DFT results

Crystal  Theory  Remark  n-type SBH [eV]  p-type SBH [eV]
P63/mcm Ti5Si3(10-11) on Pbam Bi2Al4O9(001)  r²SCAN+rVV10 with HSE06 band edges  this method failed a lab check: a barrier's change between two metals on one substrate  1.02  2.84